Simulation summary

Ge₃N₂O₃ (space group Cmcm)
functional: HSE
formation energy: -0.80 eV/atom

Cs₄Br₂IClF₄ (space group Amm2)
functional: HSE
remark: doubtful: it includes the strain energy of another functional's geometry
formation energy: -1.88 eV/atom

monoclinic Ga2S3 (space group Cc), at 8 GPa
functional: AK13
mean high-frequency relative permittivity: 5.323
orientationally averaged refractive index in the long-wavelength limit: 2.307
experiment: Ga2S3 (γ, F-43m) at ambient pressure: electronic permittivity = 5.8 (298 K, infrared reflectivity)

MgCd₆Se₆Te (space group R3m)
functional: GGA-PBEsol
theoretical band gap E_g: 0.43 eV